First-principles data

crystal  space group  case  method  result
LaRu$_2$P$_2$  I4/mmm  -  r2SCAN meta-GGA  ρλ along the c-axis 9.155 10⁻¹⁶ Ω m²
NaZnSb  P4/nmm  +2% biaxial strain in the (001) plane  DFT (PBEsol)  ρλ along the c-axis 298.7 10⁻¹⁶ Ω m²; strain energy 4.232 meV per atom; mean in-plane stress σ$_∥$ (positive = tensile) 1.297 GPa
β-PdCu  -  +2.4% (001) biaxial strain  r2SCAN meta-GGA  ρλ along the c-axis 9.908 10⁻¹⁶ Ω m²; strain energy 4.944 meV per atom; mean in-plane stress σ$_∥$ (positive = tensile) 2.433 GPa
osmium(IV) oxide (OsO$_2$)  P4$_2$/mnm  +2% (001) biaxial strain  DFT (PBEsol)  ρλ along the c-axis 11.82 10⁻¹⁶ Ω m²; strain energy 12.08 meV per atom; mean in-plane stress σ$_∥$ (positive = tensile) 8.371 GPa
LaPt$_5$  P6/mmm  -  DFT (PBEsol)  ρλ along the c-axis 7.196 10⁻¹⁶ Ω m²
Mo$_2$TaC$_2$N  P$\bar{3}$m1  at the lattice parameters of Hf$_2$TaC$_2$N  DFT (PBEsol)  ρλ along the c-axis 14.20 10⁻¹⁶ Ω m²
Ti$_2$NbCN$_2$  I4/mmm  at the lattice parameters of Ti$_2$VCN$_2$  r2SCAN meta-GGA  ρλ along the c-axis 22.23 10⁻¹⁶ Ω m²
AlB2-type HfB2  P6/mmm  -0.8% uniaxial strain along [0001]  r2SCAN meta-GGA  ρλ along the c-axis 24.12 10⁻¹⁶ Ω m²; strain energy 0.893 meV per atom; uniaxial tensile stress (negative in compression) -3.441 GPa
tantalum monophosphide (TaP)  P$\bar{6}$m2  at the lattice parameters of MoP  r2SCAN meta-GGA  ρλ along the c-axis 31.84 10⁻¹⁶ Ω m²
nickeline (nickel monoarsenide)  P6$_3$/mmc  +2% (0001) biaxial strain, out-of-plane dimension fixed  DFT (PBEsol)  ρλ along the c-axis 8.013 10⁻¹⁶ Ω m²; strain energy 11.36 meV per atom; mean in-plane stress σ$_∥$ (positive = tensile) 6.125 GPa
dizirconium silicide (Zr$_2$Si)  I4/mcm  -  r2SCAN meta-GGA  ρλ along the c-axis 11.97 10⁻¹⁶ Ω m²
TiZrN$_2$  P$\bar{6}$m2  at the lattice parameters of HfZrN$_2$  r2SCAN meta-GGA  ρλ along the c-axis 8.621 10⁻¹⁶ Ω m²
rock-salt ZrC  Fm-3m  -1.5% biaxial strain in the (001) plane  r2SCAN meta-GGA  ρλ along the c-axis 31.23 10⁻¹⁶ Ω m²; strain energy 10.26 meV per atom; mean in-plane stress σ$_∥$ (positive = tensile) -8.698 GPa
hcp osmium  -  -  WC  ρλ along the c-axis 4.316 10⁻¹⁶ Ω m²
zeta′-Au$_5$Sn  -  +1.6% uniaxial strain parallel to [0001]  DFT (PBEsol)  ρλ along the c-axis 20.45 10⁻¹⁶ Ω m²; uniaxial tensile stress (negative in compression) 1.911 GPa
CaGaO  P4/nmm  at the lattice parameters of CaGaN  DFT (PBEsol)  ρλ along the c-axis 28.80 10⁻¹⁶ Ω m²